Simulation summary

With r2SCAN ΔSCF on r2SCAN+rVV10 geometries, we obtain for a C atom (bonded to 2 H and 2 C) of intact adsorbed CpH on Ir(111), with a quarter layer of O in fcc hollows (2×2) (coverage 0.98 per nm²) (remark: its lab check passed, but had no case like this; a bond of the surface opens) a C 1s core-level binding energy (CLBE, Fermi-level reference, aligned to one measured peak) of 284.12 eV.
Calculations on a C atom (in C9H21O3Ti; bonded to 3 H and C; one of 6 alike) of the adsorbed product of the step O-H* + Ti(OiPr)4 → O-Ti(OiPr)3* + iPrOH on hydroxylated wurtzite ZnO(0001), with 5.6 bridging OH per nm² (coverage 0.92 per nm²) with r2SCAN ΔSCF on r2SCAN+rVV10 geometries (remark: its lab check passed, but had no case like this; the slab has an unscreened polarization field; the slab's own field lowers the top's lines by roughly 0.2 eV against the substrate's; the product may have lower forms) yield a C 1s core ionization energy (relative to the vacuum level of the surface with no adsorbate, calibrated using one experimental peak) of 287.80 eV.
With r2SCAN ΔSCF on r2SCAN+rVV10 geometries, we obtain for a C atom (bonded to N and 3 C) of intact adsorbed Ta(NtBu)(NEt2)3 on bare β-Si3N4(0001) (coverage 0.67 per nm²) (remark: its lab check passed, but had no case like this; the surface is metastable, as it has a lower form) a C 1s core ionization energy (relative to the vacuum level of the surface with no adsorbate, calibrated using one experimental peak) of 291.85 eV.
Calculations on a C atom (bonded to 3 H and N; one of 3 alike) of intact adsorbed NMe3 on fluorinated monoclinic HfO2(-111), with 18.3 F per nm² (coverage 0.76 per nm²) with HSE06 ΔSCF on r2SCAN+rVV10 geometries (remark: its lab check passed, but had no case like this; the surface is metastable, as it has a lower form; a bond of the surface opens) yield a C 1s core ionization energy (relative to the vacuum level of the surface with no adsorbate, calibrated using one experimental peak) of 292.12 eV.